Calculated properties

r²SCAN with HSE06 band edges gives interstitial Fe in ceria (CeO2) (space group Fm-3m) (remark: further charges may be stable) an emission bandwidth at 300 K for hole capture by a center of charge +1 of 0.41 eV. DFT-HSE06 predicts that a pair made of a substitutional N impurity at the P site and a P monovacancy (NP–VP) in InP has an Eb (> 0 is attractive) for Fermi energy at the valence band edge of 0.13 eV, an Eb (> 0 is attractive) for Fermi energy at mid-gap of 0.09 eV, an Eb (> 0 is attractive) for Fermi energy at the conduction band edge of 0.20 eV and an Eb (> 0 is attractive) for neutral pair from neutral constituents of 0.23 eV. r²SCAN+U gives the (0001) face of SnNiTeO6 (space group No. 163) (outermost layer half a plane of NiTe, subsurface 3 O, from the bulk band edges) an electron affinity χ of 5.63 eV. DFT-r2SCAN gives the (010) face of Zn3PtBa2 (space group No. 69) (outermost layer half a plane of BaZn2, subsurface BaPtZn) a surface energy σ of 0.73 J m⁻².